Computed values

Q: What does DFT (r2SCAN) give for a freestanding sheet of InGeS3?
A: The a is 3.633 Å, the cell length b is 12.36 Å and the thickness excluding van der Waals radii is 8.607 Å.

Task: estimate the DFT (PBEsol) result for the (010) surface of TaWMo3 in Cm (6.7 Å film).
Answer: workfunction 4.79 eV

Task: estimate the DFT (r2SCAN) result for a neutral Mg-on-Sc antisite (13-fold site) in Mg3Sc4Cu in P4/mmm (32-atom cell).
Answer: DOS near EF (about ±0.4 eV) 0.886 states/eV per atom

Q: What does DFT-LDA give for ZnGePAs in Cc?
A: The calculated largest Eg near the Fermi energy is 0.657 eV and the calculated highest occupied to lowest unoccupied eigenvalue gap is 0.657 eV.

Task: estimate the r2SCAN+D3(BJ) result for a La_Sr center in SrPt2Zn3 in P6/mmm, no. 191 (1 of 6 replaced).
Answer: DOS near EF (about ±0.4 eV) 0.364 states/eV per atom

Task: estimate the DFT-LDA result for ordered AuInTe0.75Se1.25 in P1, no. 1 (remark: doubtful: it includes the strain energy of another functional's geometry).
Answer: formation energy referenced to the I-42m phases of AuInTe2 and AuInSe2 1.998 meV atom⁻¹

Q: What does sX-LDA give for MgCuP(10-10) in P63mc, no. 186 (film thickness 6.8 Å)?
A: The calculated minimum direct band gap is 0.683 eV.

Q: What does hybrid DFT (HSE06) give for a Mo_Ta center in TaFeGe in P63mc, no. 186 (1 of 12 replaced) (remark: doubtful: it includes the strain energy of another functional's geometry)?
A: The substitution energy is 0.92 eV.

Task: estimate the DFT (r2SCAN) result for Cd2OSe(110) in Cmc21, no. 36 (film thickness 3.6 Å).
Answer: mean distance to the closest neighbouring atom 2.207 Å, geometric slab thickness excluding atomic radii 3.143 Å and shortest interatomic distance 2.089 Å

Q: What does DFT (PBEsol) give for FeNb2S6 in C2/m?
A: The total magnetic moment per atom is 0.24 Bohr magnetons per atom.

Q: What does HISS give for Cu2SnP2(10-11) in P-3m1, no. 164 (film thickness 8.8 Å)?
A: The workfunction is 4.71 eV.

Q: What does DFT (PBEsol) give for the (010) surface of Pb3SSe2 in P21/m (4.3 Å film)?
A: The surface energy σ is 0.27 J/m2.

Task: estimate the r2SCAN+rVV10 result for a Zn_Mg center (4-fold site) in Ba2Mg3In4Al in C222, no. 21 (1 of 9 replaced).
Answer: DOS near EF (about ±0.4 eV) 0.412 states/eV per atom

Task: estimate the PBEsol+U+D3 result for an Ag_Cu center in elpasolite Rb2NaCuF6 (1 of 4 replaced).
Answer: net spin magnetisation per cell 4 Bohr magnetons and largest local magnetic moment (spin contribution) 1.117 Bohr magnetons

Q: What does DFT (PBEsol) give for WRu3(100) in I4/mmm, no. 139 (film thickness 3.8 Å)?
A: The DOS near EF (about ±0.2 eV) is 1.666 states/eV per atom.

Task: estimate the HISS result for UAsS(100) in P4/nmm, no. 129 (film thickness 3.8 Å) (remark: doubtful: this k-mesh is coarse for a metal).
Answer: workfunction 5.65 eV

Q: What does vdW-DF3-opt2 give for the (110) surface of Zr2TiNbN4 in P4mm (6.7 Å film) (remark: doubtful)?
A: The DOS near EF (about ±0.2 eV) is 0.478 states/eV per atom.

Task: estimate the hybrid DFT (HSE06) result for ordered Mg0.4Zn0.6Se0.4Te0.6(11-20) in R3m, no. 160 (film thickness 8.5 Å).
Answer: E_vac − E_CBM 3.26 eV

Task: estimate the DFT (r2SCAN) result for a Ni_Mn center (site 1 of 2) in Mn in P63/mmc, no. 194 (with 4.17% nickel) (remark: doubtful: the average over energy may be far from the value at the Fermi level itself, and can even change the other way).
Answer: DOS near EF (about ±0.4 eV) 1.269 states/eV per atom

Task: estimate the DFT (r2SCAN) result for a Se_N center in CrMo2CN2 in P-6m2, no. 187 (1 of 8 replaced).
Answer: DOS near EF (about ±0.4 eV) 0.316 states/eV per atom, spin polarization ratio near the Fermi energy 42.04 %, net spin magnetisation per cell 9.516 Bohr magnetons and largest local magnetic moment (spin contribution) 2.927 Bohr magnetons

Q: What does DFT (r2SCAN) give for a V_Ba^× center (5-fold site) in Ba5InAl5 in P-6m2, no. 187 (33-atom supercell)?
A: The average displacement of first-nearest-neighbor atoms away from the defect site is 0.155 Å and the maximum displacement of a host atom from its unrelaxed position is 0.484 Å.

Task: estimate the DFT (PBEsol) result for a Ge_i^× center in Ge5Si2C in Cmm2, no. 35 (supercell size: 32 atoms, reference: pure elements).
Answer: E_form 1.42 eV

Q: What does DFT (r2SCAN) give for a Ca_Mg center (7-fold site) in Ba2Mg6Sn3 in P31m, no. 157 (1 of 18 replaced)?
A: The DOS near EF (about ±0.4 eV) is 0.346 states/eV per atom.

Q: What does DFT (r2SCAN) give for a Mo_Re center in scheelite-type RbReO4 (1 of 8 replaced)?
A: The a is 5.896 Å, the length of lattice vector c is 12.97 Å, the average nearest-neighbor distance at the 4-coordinate dopant site is 1.772 Å and the volume change per atom is 0.074 %.

Q: What does MACE-MPA-0 (machine-learned potential) give for ordered Zr0.2Ti0.8Fe(110) in P4/mmm, no. 123 (film thickness 6.3 Å)?
A: The surface energy σ is 2.22 J/m2.

Task: estimate the DFT-LDA result for a S_Pt^× center in a sheet of ordered HfPtS1.5Se2.5 (36-atom supercell) (remark: doubtful).
Answer: VBM depth below vacuum 5.77 eV

Q: What does r2SCAN+D3(BJ) give for Pb substituting for Sb in stibioclaudetite (SbAsO3) in P21/c (1 in 8)?
A: The substitution energy is 1.41 eV.

Q: What does hybrid DFT (HSE06) give for HfNbMn2(110) in Fm-3m, no. 225 (film thickness 8.7 Å)?
A: The DOS near EF (about ±0.2 eV) is 0.735 states/eV per atom, the spin polarization ratio near the Fermi energy is -42.41 % and the largest local magnetic moment (spin contribution) is 3.495 Bohr magnetons.

Task: estimate the DFT (PBEsol) result for Ni4Zn(101) in I4/m, no. 87 (film thickness 8.9 Å).
Answer: DOS near EF (about ±0.2 eV) 1.436 states/eV per atom, spin polarization ratio near the Fermi energy -63.08 % and largest local magnetic moment (spin contribution) 0.554 Bohr magnetons

Task: estimate the DFT (r2SCAN) result for MgRuCoGe in F-43m, no. 216.
Answer: volume per atom 12.9 Å³ per atom

Task: estimate the DFT (PBEsol) result for CsHBr2 in I4/mcm (remark: doubtful).
Answer: direction-averaged hole mass mh (harmonic mean) 1.100 mₑ

Task: estimate the MACE-MPA-0 (machine-learned potential) result for Ti3CoPd2 in P4/mmm, no. 123.
Answer: volume per atom 14.8 Å³ per atom